{"formula": "trigonal Sn₂S₃Se", "sg": "P3m1", "xc": "LDA", "remark": "doubtful: it includes the strain energy of another functional's geometry", "ΔHf [eV atom⁻¹]": -0.45}
{"formula": "cubic spinel Ge₃N₄", "case": "(001) biaxial strain, ε = -0.75%", "xc": "PBEsol", "volume per atom [Å^3/atom]": 9.9}
{"formula": "monoclinic Fe₂Ni₅", "sg": "C2/m", "case": "(001) biaxial strain, ε = +3%", "xc": "MEAM (force field)", "volume per atom [Å^3/atom]": 11.7}
{"formula": "trigonal CdZnSSe", "sg": "P3m1", "xc": "Stillinger-Weber (force field)", "remark": "without LO-TO splitting", "highest phonon wavenumber at q = 0 (without LO–TO splitting) [cm⁻¹]": 425}
{"formula": "anatase TiO₂", "case": "(001) biaxial strain, ε = -1.2%", "xc": "Buckingham (force field)", "energy difference ΔE with respect to the unstrained lattice [meV atom⁻¹]": 4.459, "average in-plane stress (σxx + σyy)/2 (tensile > 0) [GPa]": -5.311}
{"formula": "rhombohedral AgFeMn₂O₆", "sg": "R3", "xc": "SevenNet-l3i5 (machine-learned potential)", "elastic constant C44 [GPa]": 30.57, "Poisson's ratio (Hill)": 0.365, "longitudinal sound velocity vl (polycrystalline) [km s⁻¹]": 5.952, "transverse acoustic velocity vT in polycrystalline form [km s⁻¹]": 2.746, "Debye temperature from elastic constants [K]": 415.0}
{"formula": "rhombohedral B₂NP", "sg": "R3m", "case": "(0001) biaxial strain, ε = +1%", "xc": "GFN1-xTB (tight binding)", "calculated minimum direct energy gap [eV]": 1.135}
{"formula": "monoclinic Pt₃IrSi₄", "sg": "Cm", "case": "[001] axis strained by -1.5%, remaining dimensions unchanged", "xc": "r²SCAN", "calculated band-gap energy [eV]": 0.00}
{"formula": "Zr2GeSiO8", "sg": "Cmmm", "xc": "HSE06@PBE", "calculated band-gap energy [eV]": 3.07}
{"formula": "Ga2AlPAs2", "sg": "P3m1", "xc": "PET-OMat-S (machine-learned potential)", "lowest optical phonon frequency at Γ (imaginary shown as negative) [cm⁻¹]": 57.50}
{"formula": "orthorhombic ScB₇P₈", "sg": "Pmm2", "xc": "r2SCAN+rVV10", "density of electronic states g(E) within roughly 0.4 eV on either side of the Fermi level [states/eV per atom]": 0.117}
{"formula": "Ti2Nb4C3", "sg": "P-3m1", "xc": "PBEsol", "calculated band-gap energy [eV]": 0.00}